Simulation summary

lanthanum bismuth aluminum oxide (LaBiAl2O6) in R3, #146 | LDA | formation energy: -3.0 eV per atom
MnPS3 (manganese phosphorus trisulfide) in C2/m, #12 | rev-vdW-DF2 | formation energy: -0.4 eV per atom
intermetallic Li2RhIn in F-43m, #216 | PW91 | formation energy: -0.4 eV per atom
tungsten molybdenum selenide (W3MoSe8) in P-6m2, #187 | PBE+D3(BJ) | formation energy: -0.6 eV per atom
GaB2N2P in P3m1, #156 | SevenNet-l3i5 (machine-learned potential) | formation energy: -0.3 eV per atom
In4Ga2N3As3 in Cm, #8 | PET-MAD-S 1.6 (machine-learned potential) | formation energy: -0.1 eV per atom
niobium tungsten vanadium silicide (NbWVSi6) in I4mm, #107 | PET-OMat-S (machine-learned potential) | formation energy: -0.4 eV per atom
barium nickel tin oxide (Ba2NiSn2O7) in P1, #1 | PBE+U | formation energy: -2.2 eV per atom